reduced-density amorphous InGaZnO₄ (ρ = 5.53 g cm⁻³), metal with a share of the trapped electrons at interstitial H (charge -1; with two electrons trapped on metals) by LAK ΔSCF on r2SCAN geometries (remark: not checked against measurements; a learned potential made the glass; without the cell's charged background, about 0.2 eV higher per unit of positive charge; some sites may ionize in a larger cell; most sites include a lasting rearrangement of the glass; most sites are probably less stable than at charge +1) => Ga 2p XPS binding-energy shift from the element's average in the defect-free film (mean over 7 Ga-occupied sites) -0.30 eV, lowest Ga 2p chemical shift from the mean gallium binding energy in the defect-free film (7 sites where the atom is gallium) -0.80 eV, Ga 2p binding energy minus its mean over Ga atoms in the defect-free film, highest of 7 sites where the atom in question is Ga 0.34 eV
amorphous phase of In-Ga-Zn-O with 4:1:1 cation stoichiometry, Ga atom (neighbours O at 1.81, 1.82, 1.85 and 1.86 Å; nearest metal In at 3.02 Å; 2.65 Å from the defect) at interstitial H (charge +1; as a hydroxyl; nearest metals Zn at 2.5 Å, In at 2.6 Å, Ga at 2.6 Å, In at 2.7 Å and In at 3.0 Å) by LAK ΔSCF on r2SCAN geometries (remark: not checked against measurements; a learned potential made the glass; without the cell's charged background, about 0.2 eV higher per unit of positive charge) => Ga 2p binding energy relative to the average for gallium in the defect-free film -0.60 eV
amorphous SiO₂ film on a β-Ga₂O₃(010) substrate, Ga atom (bonded to 4 O at 1.83 to 1.88 Å; 5.3 Å into the β-Ga2O3 from the interface) in a stack by r2SCAN ΔSCF on HSE06 geometries (remark: atoms' shifts narrowly missed their lab check; one small model of the interface) => Ga 2p CLS vs. the average BE in the β-Ga₂O₃ interior 0.15 eV
beta-Ga2O3 [C2/m], interstitial C, charge +4, atom: Ga with 6 O at 1.84 to 2.36 Å, 2.6 Å from the defect by r2SCAN ΔSCF (remark: such values missed their lab check, which had only other elements) => Ga 2p XPS chemical shift vs. the equivalent site in the defect-free crystal 2.33 eV, Ga 2p binding energy minus its site-averaged value in the defect-free lattice 2.28 eV, initial-state contribution to the Ga 2p core-level shift relative to the same site in the perfect crystal 2.39 eV, final-state relaxation contribution to the Ga 2p BE shift from the perfect-lattice value at the same site -0.06 eV
zinc-blende GaAs [F-43m], P on Ga's site, charge +2, atom: Ga with 4 As at 2.43 to 2.53 Å, 4.0 Å from the defect by r2SCAN ΔSCF (remark: such values missed their lab check, which had only other elements; one k-point can split like atoms by about 0.3 eV) => Ga 2p XPS chemical shift relative to the defect-free host 0.52 eV, initial-state contribution to the Ga 2p core-level shift relative to the perfect crystal 0.54 eV, final-state contribution to the Ga 2p core-level shift relative to the perfect crystal -0.02 eV
amorphous phase of In-Ga-Zn-O with 2:1:1 cation stoichiometry, Ga atom (neighbours O at 1.83, 1.87 and 1.89 Å; H at 1.60 Å; nearest metal Ga at 3.14 Å; 1.6 Å from the defect) at interstitial H (charge -1; as H on metal; nearest metals Ga at 1.6 Å, In at 2.1 Å, Ga at 2.9 Å, Ga at 3.3 Å and Ga at 3.7 Å) by HSE06 ΔSCF on r2SCAN geometries (remark: not checked against measurements; a learned potential made the glass; usually not the lowest form at this charge; includes a lasting rearrangement of the glass; without the cell's charged background, about 0.2 eV higher per unit of positive charge) => Ga 2p binding energy relative to the average for gallium in the defect-free film -0.35 eV
(110) In₀.₅Ga₀.₅As capped with Al₂O₃, Ga atom (bonded to 3 As at 2.43 to 2.46 Å; 1.1 Å into the In0.5Ga0.5As from the interface) in a stack by r2SCAN ΔSCF on HSE06 geometries (remark: atoms' shifts narrowly missed their lab check; one small model of the interface; the alloy is an ordered stand-in) => ΔE_B(Ga 2p) referenced to the average line position inside the In₀.₅Ga₀.₅As 0.30 eV
amorphous indium-gallium oxide (1:5 In:Ga), Ga atom (with a share of the trapped electrons; neighbours O at 1.85, 1.86 and 1.87 Å; nearest metal In at 2.48 Å; 4.38 Å from the defect) at interstitial H (charge -1; as a hydroxyl; nearest metals Ga at 2.3 Å, Ga at 2.4 Å, In at 2.6 Å, Ga at 2.8 Å and Ga at 3.0 Å) by HSE06 ΔSCF on r2SCAN geometries (remark: not checked against measurements; a learned potential made the glass; metals trap two of the electrons, and in HSE06 such forms are almost never as stable as charge +1; without the cell's charged background, about 0.2 eV higher per unit of positive charge) => Ga 2p binding energy relative to the average for gallium in the defect-free film -0.68 eV